{"formula": "TaZn₃", "sg": "Pm3̄m, #221", "xc": "r²SCAN with the RPA's correction", "mean energy of a vacancy set including the random-phase approximation correction [eV]": 2.31}
{"formula": "CaAu₂Si", "sg": "Cmcm, #63", "xc": "r²SCAN with the RPA's correction", "mean energy of a vacancy set including the random-phase approximation correction [eV]": 1.00}
{"formula": "Sc₅Si₃", "sg": "P6₃/mcm, #193", "xc": "r²SCAN with the RPA's correction", "mean energy of a vacancy set including the random-phase approximation correction [eV]": 2.12}
{"formula": "BaPd₅", "sg": "P6/mmm, #191", "xc": "r²SCAN with the RPA's correction", "mean energy of a vacancy set including the random-phase approximation correction [eV]": 1.24}
{"formula": "TaNi₅Cu₂", "sg": "I4/mmm, #139", "xc": "r²SCAN with the RPA's correction", "mean energy of a vacancy set including the random-phase approximation correction [eV]": 1.56}
{"formula": "WPt₂", "sg": "Immm, #71", "xc": "r²SCAN with the RPA's correction", "mean energy of a vacancy set including the random-phase approximation correction [eV]": 2.33}
{"formula": "LiPt₃", "sg": "Pm3̄m, #221", "xc": "r²SCAN with the RPA's correction", "mean energy of a vacancy set including the random-phase approximation correction [eV]": 1.56}
{"formula": "Mn₃FeAl₄", "sg": "I4/mmm, #139", "xc": "r²SCAN with the RPA's correction", "mean energy of a vacancy set including the random-phase approximation correction [eV]": 1.81}
{"formula": "NiAs-type PtPb", "xc": "r²SCAN with the RPA's correction", "mean energy of a vacancy set including the random-phase approximation correction [eV]": 1.42}
{"formula": "MoRu3", "sg": "P-6m2", "xc": "r²SCAN with the RPA's correction", "mean energy of a vacancy set including the random-phase approximation correction [eV]": 2.80}
{"formula": "MgPt3", "sg": "Pm-3m", "xc": "r²SCAN with the RPA's correction", "mean energy of a vacancy set including the random-phase approximation correction [eV]": 1.71}
{"formula": "SrRuSi₂", "sg": "P2₁/m, #11", "xc": "r²SCAN+rVV10 with the RPA's correction", "mean energy of a vacancy set including the random-phase approximation correction [eV]": 1.97}
{"formula": "TiAl3-type Pd₃In", "xc": "r²SCAN with the RPA's correction", "mean energy of a vacancy set including the random-phase approximation correction [eV]": 1.42}
{"formula": "hcp Hf", "xc": "r²SCAN with the RPA's correction", "mean energy of a vacancy set including the random-phase approximation correction [eV]": 2.55}
{"formula": "NaPt₃Ga₂", "sg": "P6/mmm, #191", "xc": "r²SCAN with the RPA's correction", "mean energy of a vacancy set including the random-phase approximation correction [eV]": 1.30}
{"formula": "cubic Sc₃In", "xc": "r²SCAN with the RPA's correction", "mean energy of a vacancy set including the random-phase approximation correction [eV]": 1.79}
{"formula": "B2 YAu", "sg": "Pm3̄m, #221", "xc": "r²SCAN with the RPA's correction", "mean energy of a vacancy set including the random-phase approximation correction [eV]": 1.41}
{"formula": "Mo", "xc": "r²SCAN with the RPA's correction", "mean energy of a vacancy set including the random-phase approximation correction [eV]": 3.29}
{"formula": "Zr₂Au", "sg": "I4/mmm, #139", "xc": "r²SCAN with the RPA's correction", "mean energy of a vacancy set including the random-phase approximation correction [eV]": 2.47}
{"formula": "B20 TcSi", "xc": "r²SCAN with the RPA's correction", "mean energy of a vacancy set including the random-phase approximation correction [eV]": 2.18}
{"formula": "CuAu₂", "sg": "I4/mmm, #139", "xc": "r²SCAN with the RPA's correction", "mean energy of a vacancy set including the random-phase approximation correction [eV]": 1.02}
{"formula": "BaPd₃Zn₂", "sg": "P6/mmm, #191", "xc": "r²SCAN with the RPA's correction", "mean energy of a vacancy set including the random-phase approximation correction [eV]": 1.30}
{"formula": "YNi₄Al", "sg": "Cmmm, #65", "xc": "r²SCAN with the RPA's correction", "mean energy of a vacancy set including the random-phase approximation correction [eV]": 1.59}
{"formula": "Zr₂TaSi₂", "sg": "P4/mbm, #127", "xc": "r²SCAN with the RPA's correction", "mean energy of a vacancy set including the random-phase approximation correction [eV]": 3.35}